First-principles data

formula & case & method & remark & impurity scattering potential for holes (rms matrix element times cell volume) at q = 0.81 Å⁻¹ and 0.29 eV from the valence band edge [eV Å³] \\
\hline
GaP (F-43m) with a substitutional germanium concentration of 1.5×10²¹ cm⁻³ (6.25% of the phosphorus sublattice) & neutral dopants in a periodic supercell, undoped r2SCAN lattice parameters, without SOC & r²SCAN & not checked against measurements & 140 \\